First-principles data

Q: What does r2SCAN+rVV10 give for the etch step (*N)2(*NH)SiH + HCl(g) → (*N)2(*NH)SiCl + H2(g) (HCl replacing H) on (0001)-oriented β-Si$_{3}$N$_{4}$ covered by NH$_{2}$ and NH species at respective areal densities of 6.0 and 6.0 per nm² (computational cell spanning 1.50 nm² in the surface plane) (remark: a proton is already shared or passed in the adsorbed state)?
A: The change in zero-point energy from the adsorbed reactant to the transition state is -0.12 eV and the ZPE correction to the reactant adsorption energy is 0.15 eV.

Q: What does r2SCAN+rVV10 give for the reaction O-WF5* + N2H4 → O-WF4(NHNH2)* + HF (co-reactant's ligand exchange; following O-H* + WF6 → O-WF5* + HF; the grafted W is bonded to one O of the surface) on α-cristobalite SiO$_{2}$(101) with 4.9 Q3 silanols (single Si-OH) per nm² (cell cross-section 1.63 nm² parallel to the surface)?
A: The difference in zero-point energy between the transition state and the adsorbed state is -0.15 eV, the ΔZPE of the transition state relative to the separated reactants is 0.00 eV, the zero-point energy correction to the adsorption energy before reaction is 0.15 eV and the change in zero-point energy from the separated reactants to the separated products is -0.01 eV.

Task: estimate the r2SCAN+rVV10 result for the reaction AsH2C(CH3)3(g) → AsHC(CH3)3* + H* (dissociative adsorption; AsHC(CH3)3 goes to the Ga atom and H to the As atom) at two top atoms that face each other across a trough (bare Ga and bare As) on clean GaAs(110) surface (cell cross-section 1.35 nm² parallel to the surface).
Answer: difference in zero-point energy between the transition state and the adsorbed state -0.09 eV, ΔZPE of the transition state relative to the separated reactants -0.07 eV, zero-point energy correction to the adsorption energy before reaction 0.02 eV and ZPE contribution to the overall reaction energy, from the separated reactants to the product -0.01 eV

Task: estimate the r2SCAN+rVV10 result for the reaction SiH2CH3* + H* → SiH2* + CH4(g) (elimination from an adsorbed fragment; the group's CH3 leaves with the other site's H) at two bonded surface atoms (Ge-SiH2CH3 and Ge-H) on hydrogen-passivated germanium (110) surface outside the reaction site (cell cross-section 1.36 nm² parallel to the surface).
Answer: zero-point-energy correction to the energy barrier from the initial state of the path -0.09 eV